First-principles data

When Ge in place of one Ni atom 1.6 Å below the Ni/Si-terminated NiSi(010) surface (axes b < a < c, Ge relaxes off the site) is calculated with rev-vdW-DF2 (remark: this method missed its lab check on pure metals; metastable, as a structure with a displaced host atom lies lower), the substitution energy (Ge taken from solid Ge, Ni returned to ferromagnetic solid Ni) is 2.21 eV and the segregation energy (from the like site 5.0 Å deep, negative if this site is favored) is -0.93 eV.